Simulation summary

* Hf2ZrSSe5 (Cm): LDA (remark: doubtful: it includes the strain energy of another functional's geometry) energy of mixing from Zr3SSe5 and Hf3SSe5 in the P31m structure 0.306 meV/atom